Calculated properties

α-quartz SiO2(0001) with 9.7 geminal silanols per nm², recoil ejection of Si(OH)2 from the surface, kick along the outward normal to the group Si(OH)2 as a whole, which has 2 Si-O bonds to the surface and whose Si lies 1.00 Å below the highest atom, 1.44 nm² cell at 0 K, one trajectory after a recoil of 17.04 eV by r²SCAN molecular dynamics (remark: may be off, as the trajectory didn't conserve energy well) -> peak restoring force F_max on Si(OH)2 9.38 eV/Å, upward displacement of the Si(OH)2 at maximum restoring force 1.07 Å, SiO(OH)2 exit angle relative to the normal as it clears the surface 40 °, in-plane translational energy of SiO(OH)2 on leaving the surface 0.24 eV, kinetic energy of SiO(OH)2 in its center-of-mass frame as it clears the surface 1.01 eV, slab kinetic energy at the moment of SiO(OH)2 escape 3.74 eV
amorphous InGaZnO4 quenched at 3 K/ps, In atom (bonded to 4 O at 2.04 to 2.19 Å), defect-free, quenched sample 7 by LAK on r²SCAN geometries (remark: such values missed their lab check, which had only other elements; a learned potential made the glass) -> ¹¹⁵In NMR quadrupolar coupling parameter C_Q -309 MHz